| Crystal | Space group | System | Functional | Remark | Result | experiment |
|---|---|---|---|---|---|---|
| Hf₅IrGa₂ | Fmmm, no. 69 | neutral Xeᵢ defect, 32-atom cell, from the pure elements | PET-OMat-S (machine-learned potential) | - | formation enthalpy 6.41 eV | - |
| MnRuCoSi | F-43m, no. 216 | - | GGA-PBEsol | - | lattice parameter a 5.724 Å; calculated density 8.608 g/cm3; avg. NN distance r_NN 2.478 Å; shortest interatomic distance d_min 2.478 Å | - |
| AgGa₆ | P4/mmm, no. 123 | Sn_Ga defect (12-fold site), 1 in 24 | LDA | - | density of electronic states g(E) within roughly 0.4 eV on either side of the Fermi level 0.361 states/eV per atom | - |
| wurtzite aluminum nitride | P6₃mc, no. 186 | Cl_N defect, 1 in 36 | r2SCANh | - | calculated widest band gap in the vicinity of the Fermi level 4.938 eV | undoped AlN (2H, P63mc): band gap = 6.2 eV (direct) |
| RhPd4 | R-3m | (10-11) surface, 7.1 Å film | GGA-PBEsol | doubtful: the average over energy may be far from the value at the Fermi level itself, and can even change the other way | density of electronic states g(E) within roughly 0.2 eV on either side of the Fermi level 1.926 states/eV per atom | - |
| Na₃CrO₄ | I-42m, no. 121 | - | r²SCAN | - | V/N 14.5 A^3/atom | - |
| Sc₃IrO₇ | C222₁, no. 20 | neutral v_O defect (site 4 of 5), 44-atom cell, from the pure elements | r²SCAN | not the ground state | formation enthalpy 2.14 eV | - |
| Hf8Zr2C7N | Pm | middle pair | r2SCAN+SOC | - | density of electronic states g(E) within roughly 0.4 eV on either side of the Fermi level 0.288 states/eV per atom | - |
| (010) K₂AuCoO₄ surface | Amm2, no. 38 | 8.8 Å film | r²SCAN | - | surface energy σ 0.24 J m⁻² | - |
| MgTeMoO₆ | P2₁2₁2, no. 18 | 2D slab, 1 layer | rVV10 | - | average electron effective mass 1.12 mₑ | - |
| Pd₈Au₃ | - | thin (100)-oriented layer, about 8 Å thick ({510} on the underlying cubic axes), with Pt for the outermost Pd | GGA-PBEsol | - | density of electronic states g(E) within roughly 0.2 eV on either side of the Fermi level 1.552 states/eV per atom | - |
| SrV₂O₆ (strontium metavanadate) | C2/c, no. 15 | (001)-oriented surface, 11.2 Å film | r²SCAN | - | avg. NN distance r_NN 1.774 Å; film thickness measured between the outermost atomic centers 10.66 Å; shortest interatomic distance d_min 1.644 Å | - |